Simulation summary

## bare Ge(001)-2×1 surface, reaction SnH4(g) → SnH3* + H* (dissociative adsorption; SnH3 goes to the Ge atom and H to the Sn atom) at neighbouring atoms of two dimers in one row (bare Ge and bare Sn), 2.56 nm² supercell
r2SCAN+rVV10 results
TS distance between the Sn and Ge atoms that become bonded: 3.86 Å
TS distance between the H and Sn atoms that become bonded: 1.83 Å
transition-state interatomic distance of the Sn–H bond broken in the reaction: 2.08 Å
lower bound on the TS imaginary frequency: 120 cm⁻¹